DFT results

monoclinic Cs4NiPtSe4 (Cm) by GGA-PBEsol => electron effective mass m* 1.11 m_e